First-principles data

formula & symmetry & case & method & remark & ⁶⁹Ga nuclear quadrupole coupling eQV_zz/h [MHz] & net spin within the atom's Voronoi cell [electrons] \\
\hline
wurtzite gallium(III) nitride & - & gallium vacancy adjacent to manganese at the gallium position, charge -3, spin 2, about Cs symmetry, nucleus: Ga with 4 N at 1.92 to 1.96 Å, 3.24 Å from the atom with the most spin, mean of 2 alike & DD-PBE0 on HSE06 geometries & may be spin-contaminated & -10.4 & 0.008 \\
beta-gallia & No. 12 & molybdenum at the gallium position, charge 0, spin 3/2, on the Ga site with 6 O at a mean 2.00 Å, about Cs symmetry, nucleus: Ga with 6 O at 1.93 to 2.08 Å, 3.09 Å from the atom with the most spin, mean of 2 alike & r2SCAN on HSE06 geometries & - & -6.76 & 0.010 \\